Simulation summary

With HSE06 on r2SCAN geometries, we obtain for an In atom (bonded to 5 O; 3.02 Å from the defect) at interstitial H (charge -1; as a hydroxyl; nearest metals Ga at 2.2 Å, Ga at 2.5 Å, Ga at 2.7 Å, Zn at 2.8 Å and In at 3.0 Å) in amorphous InGaZnO4 (remark: such values missed their lab check, which had only other elements; a learned potential made the glass; metals trap two of the electrons, and in HSE06 such forms are almost never as stable as charge +1; includes a lasting rearrangement of the glass) a quadrupole coupling C_Q of ¹¹⁵In of 238 MHz. With PBEsol ΔSCF on r2SCAN+rVV10 geometries, we obtain for a Cl atom (in Cl2Hf; bonded to Hf, and to Zr of the surface) of the adsorbed product of the step HfCl3* → HfCl2* + Cl* (earlier: HfCl4 dissociates at its bond to Cl) on bare (-111) surface of monoclinic ZrO2 (coverage 0.75 per nm²) (remark: not checked against measurements; the product may have lower forms) a core-level Cl 2p3/2 binding-energy shift (relative to Cl bonded to Hf in gaseous HfCl4) of -2.13 eV. Calculations on antipolar orthorhombic (Pbca) Hf0.5Zr0.5O2 with Nb on 12.5% of the cation sites and charge-compensating vacancies on 3.12% of the cation sites (stress-free, one quasi-random Zr14Hf13Nb4O64 cell) with DFT (PBEsol) (remark: not checked against measurements) yield a shortest edge of the pseudocubic cell of 4.980 Å, a middle edge of the pseudocubic cell of 5.048 Å and a longest edge of the pseudocubic cell of 5.225 Å. Calculations on the etch step (*O)2SiF(OH) + HF(g) → (*O)2SiF2 + H2O(g) (HF replacing OH) on (0001)-oriented α-quartz (SiO2) with 9.7 × 10¹⁴ geminal surface hydroxyls per cm² (1.44 nm² cell) with RPBE//r2SCAN+rVV10 (remark: r2SCAN+rVV10 missed its lab check on barriers) yield an activation barrier (from the adsorbed state) of 1.20 eV, a transition-state energy (relative to the separated reactants) of 0.92 eV and a reverse barrier (from the adsorbed products) of 0.94 eV. Calculations on the reaction Sc(MeCp)2* → Sc(cyclo[C(CH2)CHCHCHCH])(MeCp)* + H* on Al/Sc-terminated Al3Sc(111) with harmonic transition-state theory on r2SCAN+rVV10//rev-vdW-DF2 (remark: the same calculation in rev-vdW-DF2 missed its lab check on barriers) yield a log10 of the forward rate constant in s⁻¹ (200 °C) of 1.0, a log10 of the forward rate constant in s⁻¹ (300 °C) of 3.1, a log10 of the forward rate constant in s⁻¹ (400 °C) of 4.6 and a log10 of the backward rate constant in s⁻¹ (300 °C, per site at unit coverages) of 2.8. Calculations on the ligand transfer F* + Hhfac → hfac* + HF, which hands hfac to a top Al atom (originally bonded to 2 O and 2 F) on a-Al2O3 surface, F surface density 7.2 nm⁻² (1.11 nm² cell) with r2SCAN+rVV10 (remark: this method missed its lab check on barriers; a lower path may exist; one patch of a glass that a learned potential made; the barrier may be largely the molecule's release from another site; the surface is metastable, as it has a lower form) yield an activation barrier (from the adsorbed state) of 1.20 eV, a transition-state energy (relative to the separated reactants) of -0.22 eV and a reverse barrier (from the adsorbed products) of 0.41 eV. Calculations on the reaction SiH2I2(g) → SiH2I* + I* (dissociative adsorption; the two halves go to neighbouring atoms of two dimers in one row) at whichever two nearby dimer atoms give the lowest path (bare Si and bare Si) on unpassivated, adsorbate-free Si(001) surface, 2×1 (2.36 nm² cell) with HSE06-D3(BJ)//r2SCAN+rVV10 (remark: not checked against measurements; a state with two lone dangling bonds may have a lower, spin-polarized form) yield a reaction energy (from the separated reactants to the product) of -3.18 eV. Calculations on Al2Y (Fd-3m) with HSE06 hybrid DFT (remark: not checked against measurements) yield a Fermi surface area summed over both spins of 16.8 Å⁻², a mean Fermi velocity of 6.02 ×10⁵ m/s and a density of states at the Fermi level of 0.419 states/(eV atom). Calculations on P-adsorbed PtSi(011) (Si termination, axis order b < a < c) (1.58 nm² cell) with rev-vdW-DF2 (remark: not checked against measurements) yield a mean formation energy per adsorbate (0.6 per nm², against PH3(g) and H2(g)) of -0.23 eV, a mean formation energy per adsorbate (2.5 per nm², against PH3(g) and H2(g)) of -0.55 eV, a mean formation energy per adsorbate (5.1 per nm², against PH3(g) and H2(g)) of -0.54 eV, a mean formation energy per adsorbate (7.6 per nm², against PH3(g) and H2(g)) of -0.54 eV and a mean formation energy per adsorbate (10.1 per nm², against PH3(g) and H2(g)) of -0.48 eV. With r2SCAN meta-GGA, we obtain for ReBe2 (P63/mmc) (remark: not checked against measurements) a product ρλ of resistivity and mean free path (constant mean free path, along a) of 11.1 ×10⁻¹⁶ Ω m², a product ρλ of resistivity and mean free path (constant mean free path, along c) of 7.46 ×10⁻¹⁶ Ω m² and a product ρλ of resistivity and mean free path (constant mean free path, averaged over directions) of 9.55 ×10⁻¹⁶ Ω m². With harmonic transition-state theory on optB88-vdW//rev-vdW-DF2, we obtain for the reaction AlH2(Cp)* → AlH(Cp)* + H* on Al/Co-terminated CoAl(110) (remark: the same calculation in rev-vdW-DF2 missed its lab check on barriers) a log10 of the forward rate constant in s⁻¹ (200 °C) of 12.8, a log10 of the forward rate constant in s⁻¹ (300 °C) of 12.8, a log10 of the forward rate constant in s⁻¹ (400 °C) of 12.9, a log10 of the backward rate constant in s⁻¹ (300 °C, per site at unit coverages) of 12.6 and a log10 of the reaction probability per collision from the gas (300 °C) of 0.0. Calculations on gaseous GeCl3(NiPr2)⁻ (doublet, anion of: trichloro(diisopropylamino)germane) with ωB97X-D3(BJ) yield a shortest Ge-Cl distance (center to ligand) of 2.232 Å, a longest Ge-Cl distance (center to ligand) of 2.398 Å, a Ge-N distance of 1.852 Å, a smallest Cl-Ge-Cl angle of 97 degrees, a largest Cl-Ge-Cl angle of 148 degrees and a smallest Cl-Ge-N angle of 101 degrees. Calculations on *HCHO → *HCO + *H over Mo(110) with rev-vdW-DF2 yield a C-H distance in the transition state (breaking bond) of 1.62 Å, a magnitude of the transition state's imaginary frequency (rigid slab) of 959 cm-1, a net Bader charge on the adsorbate in the transition state of -1.17 e and a zero-point correction to the forward barrier of -0.13 eV. With r2SCAN + T-matrix and Boltzmann transport, we obtain for a Ni interstitial defect in wurtzite AlN (P6_3mc, #186) (neutral, 1e20 defects/cm³, averaged over directions) (remark: this method missed its lab check) a lattice thermal conductivity at 300 K (free paths limited by boundaries to 20 nm) of 28.3 W/(m K), a lattice thermal conductivity at 300 K (free paths limited by boundaries to 100 nm) of 58.1 W/(m K) and a lattice thermal conductivity at 300 K (free paths limited by boundaries to 1000 nm) of 95.1 W/(m K). With r2SCAN on r2SCAN+rVV10 geometries, we obtain for a surface Ir atom (bonded to 9 Ir, and to Ga of the adsorbate; 1.2 Å below the adsorbate-free surface's top heavy atom; one of 2 alike) beside reacted GaEt3 (split into C2H5Ga (on Ir and O), C2H5 (on O) and C2H5 (on Ir)) on 0.25 ML O(fcc)/Ir(111)-(2×2) (coverage 0.98 per nm²) (remark: other products may be lower) a Bader charge of Ir (ground state) of -0.21 e and a Bader charge of Ir (with the core hole, counting its charge) of -0.36 e. With LAK on r2SCAN geometries, we obtain for a Zn atom (bonded to 4 O; 2.60 Å from the defect) at interstitial H (charge -1; as a hydroxyl; nearest metals Zn at 2.6 Å, In at 2.8 Å, In at 2.9 Å, In at 3.1 Å and In at 3.1 Å) in amorphous In-Ga-Zn oxide (In:Ga:Zn = 5:1:3) (remark: such values missed their lab check; a learned potential made the glass; metals trap two of the electrons, and in HSE06 such forms are almost never as stable as charge +1; includes a lasting rearrangement of the glass) a quadrupole coupling C_Q of ⁶⁷Zn of 26.3 MHz. With r2SCAN+rVV10 on rescaled rev-vdW-DF2 geometries, we obtain for a subsurface B interstitial in CoSi(100) (Co/Si termination) (1.3 B atoms/nm², most stable site 2.15 to 4.3 Å deep) (remark: the same calculation in rev-vdW-DF2 missed its lab check on pure metals; the slab may have a lower magnetic state; metastable, as a structure with a displaced host atom lies lower; reference state: run without spin, though it may be magnetic) an energy relative to B on the surface of 1.27 eV. With PBEsol (partly with r2SCAN force constants) + T-matrix and Boltzmann transport, we obtain for an Al-on-Ga substitution in cubic GaSb (neutral, 1e20 defects/cm³) (remark: the same calculation in r2SCAN missed its lab check; the host's gap nearly or wholly closes in this functional) a mean phonon-defect scattering rate from the force-constant change alone (0.5 THz) of 0.0010 ns⁻¹, a mean phonon-defect scattering rate from the force-constant change alone (1 THz) of 0.038 ns⁻¹, a mean phonon-defect scattering rate from the force-constant change alone (1.5 THz) of 1.2 ns⁻¹, a mean phonon-defect scattering rate from the force-constant change alone (2 THz) of 1.0 ns⁻¹ and a mean phonon-defect scattering rate from the force-constant change alone (3 THz) of 0.083 ns⁻¹. Calculations on the abstraction SiHCl3(g) + SiH3(g) → SiHCl2(g) + SiH3Cl(g) with PW6B95-D3(BJ)//ωB97X-D3(BJ) yield a reaction enthalpy at 298 K of 1.9 kJ/mol. With HSE06-D3(BJ)//r2SCAN+rVV10, we obtain for the reaction H* + H* → H2(g) (recombinative desorption) at neighbouring atoms of two dimers in one row (Si-H and Si-H) on otherwise clean Si(001)-2×1, with one Sb atom just under the site (2.36 nm² cell) (remark: r2SCAN+rVV10 missed its lab check on barriers; its electronic state is in doubt) an activation barrier of 2.16 eV and a reverse barrier (from the adsorbed products) of 0.20 eV. With B2GP-PLYP-D3(BJ)//ωB97X-D3(BJ), we obtain for dissociative electron attachment to gas-phase Pb(OH)4 producing Pb(OH)3⁻ and OH (remark: not checked against measurements) a thermochemical threshold energy at 0 K of -1.31 eV. Calculations on 1L-BN on polar 1L-CuInP2Se6 (√7×√7 on 1×1 cells, rotated by 19°, the polar layer strained to fit, the polar layer's dipole towards BN, which lies on its side with the Cu) with HSE06-D3(BJ) on r2SCAN+rVV10 geometries (remark: not checked against measurements) yield an electrostatic potential step (vacuum above minus below) of 0.535 V. With PBE0-D3(BJ), we obtain for gaseous [Ge(NMe2)2]2 a shortest Ge-N distance (centre to ligand) of 1.859 Å, a longest Ge-N distance (centre to ligand) of 2.096 Å, an intrinsic atomic orbital charge on the central Ge of 0.50 e, a Bader charge on the central Ge of 1.11 e and a distance between the two central atoms of 3.140 Å. Calculations on Sn-for-S substitution in suspended single-layer SnS with puckered (phosphorene-like) structure with dielectric-dependent range-separated hybrid r2SCAN (remark: a further charge may be stable) yield a most stable charge with Fermi level in mid gap of 0.00 e, a highest stable charge of 2 e and a lowest stable charge of -2 e. Calculations on the reaction SiHCH3* → CH3* + SiH* on Ni/Si-terminated NiSi(111) with optB88-vdW//rev-vdW-DF2 (remark: the same calculation in rev-vdW-DF2 missed its lab check) yield an activation barrier from the adsorbed reactant of 1.07 eV. With r2SCAN meta-GGA, we obtain for an O atom (bonded to 3 In; 2.44 Å from the defect) at interstitial H (charge -1; as H on metal; nearest metals In at 1.9 Å, In at 1.9 Å, In at 2.6 Å, In at 2.6 Å and In at 3.8 Å) in amorphous In2O3 (remark: such values missed their lab check; a learned potential made the glass; usually not the lowest form at this charge) a quadrupole coupling C_Q of ¹⁷O of 6.02 MHz and a field-gradient asymmetry η of 0.26. Calculations on the reaction [InCl4(H2O)2]⁻ + Cl⁻ ⇌ [InCl5(H2O)]²⁻ + H2O in aqueous solution with ωB97M-V/C-PCM//B3LYP-D4 with no outer waters (remark: the same calculation in ωB97M-V/SMD missed its lab check) yield a log10 of the binding constant at 25 °C of 1.5. With ωB97X-D3(BJ), we obtain for the product complex of the gas-phase ligand exchange Rh(hfac)(CO)2 + Al(CH3)3 → Rh(CH3)(CO)2 + Al(hfac)(CH3)2 (singlet; hfac: hexafluoroacetylacetonate) an entropy at 298 K and 1 bar relative to the separated reactants of -193.6 J/(mol K), a Rh-Al distance (additional bond between the two reactants) of 2.36 Å, a Rh-Al Mayer bond order (additional bond between the two reactants) of 0.55, a Rh-C distance (additional bond between the two reactants) of 2.14 Å, a Rh-C Mayer bond order (additional bond between the two reactants) of 0.77 and a total Hirshfeld charge on the first reactant's atoms of 0.03 e. Calculations on perovskite PbTiO3 ((001) film at 0% biaxial strain, space group Amm2, pseudocubic axes a ≤ b) with PBEsol on r2SCAN+rVV10 geometries (remark: not checked against measurements) yield a mean Born effective charge of O along a of -3.21 e, a mean Born effective charge of O along b of -3.21 e and a mean Born effective charge of O along c of -3.41 e. Calculations on silicon–hydrogen bond cleavage by the OH⁻ ion in water for silicon modeled as a Si(SiH3)F2-H cluster (3 further explicit waters, etchant at 1 mol/L, associative path) with ωB97M-V/SMD//B3LYP-D4 (remark: this method missed its lab check) yield an electronic energy of the reactant complex relative to the separated reactants of -23.0 kJ/mol, an electronic energy of the intermediate relative to the separated reactants (adduct) of -132.3 kJ/mol, an electronic energy of the second transition state relative to the separated reactants (Si-H breaks and 3 H transfers) of -38.6 kJ/mol and an electronic energy of the product complex relative to the separated reactants of -198.2 kJ/mol. With rev-vdW-DF2//r2SCAN+rVV10, we obtain for the reaction La* + 3 F* + DME(g) → La vacancy + LaF3(DME)(g) (DME = 1,2-dimethoxyethane) at a top La atom (originally bonded to 9 F) on LaF3(0001) facet (1.33 nm² cell) (remark: not checked against measurements) an overall reaction energy per atom removed of 3.94 eV. With r2SCAN+rVV10, we obtain for TaF5 adsorbed on bare Cu(111) (coverage 1.14 per nm², intact) (remark: this method missed its lab check; counts from the monomer, though the vapour can be largely dimers) an adsorption energy (negative if bound) of -0.65 eV.